## the reaction BHOC(CF3)(CHC(CF3)(O))* → hfac* + BH* on Rh(111), hfac: hexafluoroacetylacetonate
RPBE//rev-vdW-DF2 results
activation energy (E_a) relative to the adsorbed reactant state: 1.38 eV

## silicon-rich hydrogenated amorphous silicon nitride (SiN:H) with 13% H (modelled as Si52N56H16), reaction Si-Si + HF → Si-F + H-Si of one molecule with one Si-Si bond, at one 2.44 Å bond picked for a low product, with the attacked Si bonded to 3 N and 1 Si, and the leaving Si to 3 N and 1 Si at angles of 90°, 114° and 119° to the bond, at the transition state
r2SCAN+rVV10 results
remark: the glass is a bond-switching model; the highest of 2 saddles; a higher saddle may lie on the way
imag. freq. (rest of host fixed): 752 cm^-1
d(Si_attacked–Si_leaving): 2.82 angstrom
r(Si_attacked–F_molecule): 2.75 angstrom
distance between the attacking molecule's fluorine and the transferring hydrogen: 1.21 angstrom
internuclear distance r from the migrating H to the leaving-group Si: 1.87 angstrom

## neutral B atom interacting with a neutral Sr atom in vacuum, lowest electronic state found, classical scattering by the repulsive part of the potential, Sr striking B at rest, by laboratory energy
scalar-relativistic r2SCAN results
remark: not checked against measurements
stopping cross section due to elastic nuclear collisions at 911 eV: 449 eV Å²
stopping cross section due to elastic nuclear collisions at 2732 eV: 725 eV Å²
stopping cross section due to elastic nuclear collisions at 9105 eV: 1050 eV Å²
stopping cross section due to elastic nuclear collisions at 27316 eV: 1290 eV Å²

## gaseous Al(SH)2, name: bis(sulfanyl)aluminium
ωB97M-V without VV10//ωB97X-D3(BJ) results
permanent electric dipole moment: 2.26 D

## amorphous In-Ga-Zn-O (In:Ga:Zn = 2:1:2), In atom (neighbours O at 2.09, 2.17, 2.18, 2.21, 2.34 and 2.54 Å; nearest metal Zn at 3.07 Å; 3.59 Å from the defect) at an O vacancy (charge +2; the missing O was bonded to 2 In and 2 Zn; nearest metals In at 2.4 Å, Zn at 2.7 Å, In at 2.8 Å, Zn at 3.2 Å and In at 3.6 Å)
HSE06 on r2SCAN geometries results
remark: such values missed their lab check, which had only other elements; a learned potential made the glass; includes a lasting rearrangement of the glass
¹¹⁵In NQCC (C_Q): 300 MHz
electric field gradient asymmetry parameter: 0.71

## silyl-transfer reaction TiI4 + Si2Cl6 → Ti(SiCl3)I3 + SiCl3I in the gas phase
ωB97X-D3(BJ) results
length of the new titanium–silicon bond in the first reaction product: 2.49 angstrom
Mayer bond order of the new Ti-Si bond in the first product: 0.90
net atomic charge of Ti in the first product by Hirshfeld partitioning: 0.17 e
Si–I internuclear separation for the new bond in the second-listed product: 2.39 angstrom
Mayer bond order (MBO) of the newly formed Si–I bond in the second product: 1.24
Hirshfeld charge on Si in the second product: 0.29 e

## gaseous AgCl, name: silver monochloride
B2GP-PLYP-D3(BJ)//ωB97X-D3(BJ) results
vertical ionization energy: 9.96 eV

## Y–Gd co-doped polar o-phase Hf0.5Zr0.5O2 (Pca2_1) with Y on 6.25% and Gd on 6.25% of cation sites, compensated by vacancies on 3.12% of O sites, stress-free, one quasi-random Hf14Zr14Y2Gd2O62 cell
PBEsol results
remark: not checked against measurements
mean electronic dielectric constant: 5.15

## SiH3OH(ads) → SiH2OH(ads) + H(ads) on Si-terminated Mo3Si(110)
rev-vdW-DF2 results
remark: not checked against measurements
surface reaction energy ΔE, each adsorbate in its own cell: 0.20 eV

## amorphous Al2O3 surface with F at an areal density of 7.2 atoms/nm², N atom (bonded to 3 Si, and to Al of the surface) of intact adsorbed trisilylamine, coverage 0.90 per nm²
PBEsol ΔSCF on r2SCAN+rVV10 geometries results
remark: not checked against measurements; one small patch, and a learned potential made the glass; the surface is metastable, as it has a lower form
N 1s CLS relative to N coordinated to 3 Si in an isolated SiH3(NSi2H6) molecule: 1.32 eV

## cubic SiC (3C, F-43m) doped with 7.6×10²⁰ cm⁻³ Ge (1.56% of the C sites), periodic array of neutral dopants, at the undoped r2SCAN lattice, no spin-orbit coupling
LAK on r2SCAN geometries results
remark: not checked against measurements
number of itinerant carriers in the host bands per dopant: 0.00

## ScF3 (R-3c)
rev-vdW-DF2 results
remark: not checked against measurements; has imaginary modes
enthalpy of formation at 298 K from solid Sc and F2 gas at 1 bar (harmonic approximation): -4.050 eV/atom